crystal & symmetry & theory & net magnetization [μB per atom] \\
\hline
Cr1 Mo1 Nb6 & I4/mmm, tetragonal & r2SCAN meta-GGA & 0.1 \\
As2 Cs3 O6 Sr1 & P$\bar{3}$m1, trigonal & r2SCAN meta-GGA & 0.1 \\
Co2 Y1 Zn10 & Fmmm, orthorhombic & r2SCAN meta-GGA & 0.2 \\
Cl8 Na1 Np1 Tl2 & P2/m, monoclinic & r²SCAN+rVV10 & 0.2 \\
Co1 Ge2 Mn2 Rh1 Ti2 & P$\bar{4}$m2, tetragonal & r2SCAN meta-GGA & 0.0 \\
Li1 Mo1 O11 P2 W1 & Cm, monoclinic & r²SCAN+U & 0.0 \\
Rb2VTe2S & P-1 & r²SCAN+rVV10 & 0.0 \\
Al1 Co3 & Cmcm, orthorhombic & r2SCAN meta-GGA & 1.2 \\